formula, case, method, remark, result
amorphous 2:1:2 indium-gallium-zinc oxide, "O atom (bonded to 1 In, 1 Ga and 2 Zn at 1.91 to 2.33 Å), quenched, defect-free, sample ID 5", LAK on r²SCAN geometries, such values missed their lab check; a learned potential made the glass, ¹⁷O quadrupolar coupling constant C_Q 1.81 MHz
glassy In2O3, "O atom (bonded to 4 In; 3.31 Å from the defect) at interstitial H (charge -1; as a hydroxyl; nearest metals In at 2.5 Å, In at 2.6 Å, In at 2.6 Å, In at 2.7 Å and In at 3.0 Å)", r2SCAN meta-GGA, "such values missed their lab check; a learned potential made the glass; it may ionize in a larger cell; metals trap two of the electrons, and in HSE06 such forms are almost never as stable as charge +1; includes a lasting rearrangement of the glass", ¹⁷O quadrupolar coupling constant C_Q 3.03 MHz; EFG asymmetry parameter η 0.78
glassy InGaZnO4, "O atom (bonded to 3 In and 1 Zn; 3.11 Å from the defect) at an O vacancy holding one H (charge -1; as H on metal; the missing O was bonded to 1 In and 2 Ga; nearest metals Ga at 1.7 Å, Ga at 1.8 Å, In at 2.4 Å, Zn at 2.8 Å and Zn at 3.2 Å)", HSE06 on r²SCAN geometries, "such values missed their lab check; a learned potential made the glass; metals trap two of the electrons, and in HSE06 such forms are almost never as stable as charge +1", ¹⁷O quadrupolar coupling constant C_Q -2.53 MHz
a-InZnO (In:Zn = 5:1), "O atom (bonded to 3 In and 1 Zn; 3.94 Å from the defect) at an O vacancy (charge 0; the missing O was bonded to 3 In; nearest metals In at 1.6 Å, In at 1.9 Å, In at 2.1 Å, In at 3.6 Å and In at 3.6 Å)", r2SCAN meta-GGA, such values missed their lab check; a learned potential made the glass, ¹⁷O quadrupolar coupling constant C_Q 3.92 MHz; EFG asymmetry parameter η 0.27
amorphous In-Ga oxide (In:Ga = 2:1), "O atom (bonded to 4 In; 2.61 Å from the defect) at two interstitial H from a split H2 (charge 0; as one H on metal and a hydroxyl; the metals nearest to either H are In at 1.8 Å, Ga at 2.6 Å, In at 2.7 Å, In at 2.7 Å and In at 2.8 Å)", LAK on r²SCAN geometries, "such values missed their lab check; a learned potential made the glass; the sign means little, as η is near 1", ¹⁷O quadrupolar coupling constant C_Q 2.74 MHz
amorphous Ga-Zn oxide (Ga:Zn = 1:5), "O atom (bonded to 4 Zn; 2.85 Å from the defect) at an O vacancy holding one H (charge +1; as H on metal; the missing O was bonded to 5 Zn; nearest metals Zn at 2.1 Å, Zn at 2.1 Å, Zn at 2.4 Å, Zn at 2.4 Å and Zn at 2.8 Å)", HSE06 on r²SCAN geometries, "such values missed their lab check; a learned potential made the glass; the sign means little, as η is near 1", ¹⁷O quadrupolar coupling constant C_Q -2.89 MHz
amorphous 2:1:1 indium-gallium-zinc oxide, "O atom (bonded to 2 In and 1 Ga; 3.85 Å from the defect) at an O vacancy holding one H (charge -1; as H on metal; the missing O was bonded to 1 In, 1 Ga and 1 Zn; nearest metals Zn at 1.5 Å, Ga at 1.8 Å, In at 2.0 Å, Ga at 2.7 Å and Zn at 3.5 Å)", r2SCAN meta-GGA, "such values missed their lab check; a learned potential made the glass; the structure isn't a minimum in HSE06; it may ionize in a larger cell; metals trap two of the electrons, and in HSE06 such forms are almost never as stable as charge +1", ¹⁷O quadrupolar coupling constant C_Q -5.04 MHz; EFG asymmetry parameter η 0.89
a-GaZnO (Ga:Zn = 1:2), "O atom (bonded to 1 Ga and 3 Zn; 2.88 Å from the defect) at an O vacancy holding one H (charge -1; as H on metal; the missing O was bonded to 1 Ga and 2 Zn; nearest metals Zn at 1.5 Å, Ga at 1.6 Å, Zn at 1.9 Å, Ga at 3.2 Å and Zn at 3.2 Å)", HSE06 on r²SCAN geometries, "such values missed their lab check; a learned potential made the glass; metals trap two of the electrons, and in HSE06 such forms are almost never as stable as charge +1; the sign means little, as η is near 1", ¹⁷O quadrupolar coupling constant C_Q -2.21 MHz
a-GaZnO (Ga:Zn = 1:1), "O atom (bonded to 1 Ga and 2 Zn at 1.81 to 1.91 Å), quenched, defect-free, sample ID 8", LAK on r²SCAN geometries, such values missed their lab check; a learned potential made the glass, ¹⁷O quadrupolar coupling constant C_Q 4.60 MHz
amorphous 5:1:3 indium-gallium-zinc oxide, "O atom (bonded to 3 In; 2.71 Å from the defect) at an O vacancy holding two H (charge 0; as two H on metals; the missing O was bonded to 2 In and 2 Zn; nearest metals In at 2.1 Å, Zn at 2.3 Å, In at 2.4 Å, Zn at 2.6 Å and Zn at 3.7 Å)", r2SCAN meta-GGA, such values missed their lab check; a learned potential made the glass, ¹⁷O quadrupolar coupling constant C_Q 4.30 MHz; EFG asymmetry parameter η 0.26
amorphous 2:3:1 indium-gallium-zinc oxide, "O atom (bonded to 3 In and 1 Ga at 2.11 to 2.26 Å), quenched, defect-free, sample ID 6", r²SCAN with semicore states, such values missed their lab check; a learned potential made the glass, ¹⁷O quadrupolar coupling constant C_Q 2.88 MHz
amorphous 1:1:2 indium-gallium-zinc oxide, "O atom (bonded to 2 In and 2 Zn; 2.81 Å from the defect) at an O vacancy with one H 2.4 Å away (charge -1; as H on metal; the missing O was bonded to 1 In, 1 Ga and 2 Zn; the metals nearest to the vacant site are Zn at 1.5 Å, Zn at 1.6 Å, In at 2.0 Å, Ga at 3.0 Å and Ga at 3.6 Å)", LAK on r²SCAN geometries, "such values missed their lab check; a learned potential made the glass; it may ionize in a larger cell; metals trap two of the electrons, and in HSE06 such forms are almost never as stable as charge +1; includes a lasting rearrangement of the glass", ¹⁷O quadrupolar coupling constant C_Q 2.24 MHz
amorphous In-Zn oxide (In:Zn = 1:1), "O atom (bonded to 2 In and 2 Zn at 1.98 to 2.27 Å), defect-free, quenched sample 6", LAK on r²SCAN geometries, such values missed their lab check; a learned potential made the glass, ¹⁷O quadrupolar coupling constant C_Q -1.78 MHz
a-InZnO (In:Zn = 2:1), "O atom (bonded to 3 In and 1 Zn; 2.80 Å from the defect) at interstitial H (charge +1; as a hydroxyl; nearest metals Zn at 2.5 Å, In at 2.6 Å, In at 2.6 Å, Zn at 2.7 Å and In at 2.8 Å)", r2SCAN meta-GGA, such values missed their lab check; a learned potential made the glass, ¹⁷O quadrupolar coupling constant C_Q -1.13 MHz; EFG asymmetry parameter η 0.56
amorphous 2:1:3 indium-gallium-zinc oxide, "O atom (bonded to 3 In; to 3 In and 1 Zn without the defect; 3.31 Å from the defect) at an O vacancy (charge +2; the missing O was bonded to 3 In and 1 Zn; nearest metals Zn at 2.1 Å, In at 2.2 Å, In at 2.4 Å, In at 2.6 Å and In at 3.5 Å)", HSE06 on r²SCAN geometries, such values missed their lab check; a learned potential made the glass; includes a lasting rearrangement of the glass, ¹⁷O quadrupolar coupling constant C_Q 4.68 MHz
amorphous 5:1:6 indium-gallium-zinc oxide, "O atom (bonded to 2 In, 1 Ga and 1 Zn at 1.84 to 2.33 Å), quenched, defect-free, sample ID 5", LAK on r²SCAN geometries, such values missed their lab check; a learned potential made the glass, ¹⁷O quadrupolar coupling constant C_Q 3.62 MHz
amorphous In-Ga-Zn oxide (In:Ga:Zn = 1:4:1), "O atom (bonded to 2 In and 2 Ga at 1.89 to 2.55 Å), defect-free, quenched sample 3", r²SCAN with semicore states, such values missed their lab check; a learned potential made the glass, ¹⁷O quadrupolar coupling constant C_Q -3.22 MHz
a-GaZnO (Ga:Zn = 5:1), "O atom (bonded to 3 Ga; 3.12 Å from the defect) at an O vacancy holding one H (charge -1; as H on metal; the missing O was bonded to 3 Ga; nearest metals Ga at 1.8 Å, Ga at 1.8 Å, Ga at 2.5 Å, Ga at 3.4 Å and Ga at 3.7 Å)", LAK on r²SCAN geometries, such values missed their lab check; a learned potential made the glass; metals trap two of the electrons, ¹⁷O quadrupolar coupling constant C_Q 6.12 MHz
a-InZnO (In:Zn = 1:2), "O atom (bonded to 1 In and 2 Zn at 1.90 to 2.07 Å), quenched, defect-free, sample ID 6", r²SCAN with semicore states, such values missed their lab check; a learned potential made the glass, ¹⁷O quadrupolar coupling constant C_Q 5.33 MHz
amorphous In-Ga oxide (In:Ga = 3:1), "O atom (bonded to 4 In; 3.75 Å from the defect) at an O vacancy (charge +2; the missing O was bonded to 4 In; nearest metals In at 2.2 Å, In at 2.4 Å, In at 2.7 Å, In at 2.7 Å and In at 3.3 Å)", r2SCAN meta-GGA, such values missed their lab check; a learned potential made the glass; includes a lasting rearrangement of the glass, ¹⁷O quadrupolar coupling constant C_Q -2.62 MHz; EFG asymmetry parameter η 0.34
a-InZnO (In:Zn = 1:3), "O atom (bonded to 4 Zn; 3.86 Å from the defect) at an O vacancy holding one H (charge -1; as H on metal; the missing O was bonded to 1 In and 3 Zn; nearest metals Zn at 1.3 Å, In at 2.0 Å, Zn at 2.1 Å, Zn at 2.3 Å and Zn at 3.1 Å)", HSE06 on r²SCAN geometries, "such values missed their lab check; a learned potential made the glass; it may ionize in a larger cell; metals trap two of the electrons, and in HSE06 such forms are almost never as stable as charge +1", ¹⁷O quadrupolar coupling constant C_Q 2.25 MHz
amorphous 4:1:1 indium-gallium-zinc oxide, "O atom (bonded to 3 In and 1 Zn; to 4 In and 1 Zn without the defect; 2.87 Å from the defect) at an O vacancy holding one H (charge -1; as H on metal; the missing O was bonded to 4 In; nearest metals In at 1.6 Å, In at 2.0 Å, In at 2.3 Å, In at 2.7 Å and In at 3.8 Å)", r2SCAN meta-GGA, "such values missed their lab check; a learned potential made the glass; it may ionize in a larger cell; metals trap two of the electrons, and in HSE06 such forms are almost never as stable as charge +1", ¹⁷O quadrupolar coupling constant C_Q 0.57 MHz; EFG asymmetry parameter η 0.14
amorphous 1:3:2 indium-gallium-zinc oxide, "O atom (bonded to 3 Ga; 3.17 Å from the defect) at an O vacancy holding one H (charge -1; as H on metal; the missing O was bonded to 2 Ga and 1 Zn; nearest metals Ga at 1.5 Å, Ga at 1.7 Å, Zn at 2.3 Å, Ga at 3.2 Å and Ga at 3.3 Å)", LAK on r²SCAN geometries, "such values missed their lab check; a learned potential made the glass; metals trap two of the electrons, and in HSE06 such forms are almost never as stable as charge +1", ¹⁷O quadrupolar coupling constant C_Q 4.32 MHz
amorphous In-Ga oxide (In:Ga = 1:2), "O atom (bonded to 2 In and 1 Ga at 1.85 to 2.24 Å), defect-free, quenched sample 4", LAK on r²SCAN geometries, "such values missed their lab check; a learned potential made the glass; the sign means little, as η is near 1", ¹⁷O quadrupolar coupling constant C_Q 3.22 MHz